Simulation summary

bare Ru(0001), reaction CF3C2H4SH → C3H4F3S* + H* (by S-H scission), 1.01 nm² cell by optB88-vdW//r2SCAN+rVV10 (remark: not checked against measurements) → ΔEr for forming the adsorbed products from the non-interacting reactants -2.82 eV
monoclinic HfO2 in P21/c, silicon-for-hafnium substitution, charge 0, atom: O with 1 Si at 1.64 Å and 2 Hf at 2.07 to 2.17 Å, 1.6 Å from the defect by HSE06 ΔSCF on r2SCAN geometries (remark: such values missed their lab check) → ΔEB(O 1s) relative to the same site in the perfect lattice 1.07 eV, ΔEB(O 1s) relative to the perfect-crystal O site average 0.81 eV
gas-phase reaction BCl3 + HCOOH → BCl2OCHO + HCl by ωB97X-D3(BJ) → B–Cl bond distance (reacting bond, first reactant) 1.74 Å, B-Cl Mayer BO (reacting bond, reactant 1) 1.33, q_Hirshfeld(B) in the first reactant 0.16 e, length of the hydrogen–oxygen bond that reacts in the second reactant 0.97 Å, Mayer bond order in reactant 2 of the H–O bond involved in the reaction 0.95
amorphous MoO3 with 4.1 OH per nm² (a model of molybdenum's native oxide), reaction O-[C3H9Si]* + HfCl4 → O-HfCl3* + [C3H9Si]Cl at a full inhibitor layer of (dimethylamino)trimethylsilane (bound by SiMe3(NMe2) + H* → SiC3H9* + C2H7N; 2.7 per nm²), less one molecule per cell,, 1.46 nm² cell, gas at 10 Pa by transition-state theory on optB88-vdW//r2SCAN+rVV10 (remark: not checked against measurements; one patch of a glass that a learned potential made; with estimated vibrations) → log10(r_net / s⁻¹) per site at 150 °C, competing reactions neglected -8.0, log10(r_net / s⁻¹) per site at 250 °C, competing reactions neglected -5.1, log10(r_net / s⁻¹) per site at 350 °C, competing reactions neglected -4.3
SiO* → O* + Si* on the Si-terminated (10-12) surface of TaSi2 by optB88-vdW//rev-vdW-DF2 (remark: the same calculation in rev-vdW-DF2 missed its lab check) → activation barrier relative to the adsorbed reactant 0.38 eV, apparent activation energy relative to the gas-phase reactant -2.20 eV
baddeleyite (ZrO2), sulfur-for-oxygen substitution, 3-fold Zr-coordinated O site, mean distance 2.09 Å, total magnetic moment 0 μB for q = +2 and 1 μB for q = +1 by r2SCAN + one-dimensional multiphonon theory with HSE06 coupling (remark: it has rearranged away from the named sites; one charge is never the lowest (negative U); the carrier changes its orbital on the way; from an extrapolated curve; other routes probably dominate; such values missed their lab check badly, and real capture can be far faster) → electron-capture cross section of the +2 charge state at 300 K, direct multiphonon process 1.2e-14 cm²
gaseous Zn(NMe2)2, name: bis(dimethylamido)zinc by r2SCAN-D4//ωB97X-D3(BJ) (remark: not checked against measurements; the ion is at best metastable) → EA (adiabatic) 0.14 eV, vertical electron detachment energy of the anion 1.16 eV
wurtzite GaN with Zn on 8.33% of the cation sites and O on 8.33% of the anion sites, stress-free, one quasi-random Ga44Zn4N44O4 cell, single domain by PBEsol (remark: the same calculation in r2SCAN+rVV10 missed its lab check) → d33 2.9 pm/V, d31 -1.6 pm/V, d15 -3.5 pm/V, clamped-film piezoelectric coefficient d33,f along c 2.13 pm/V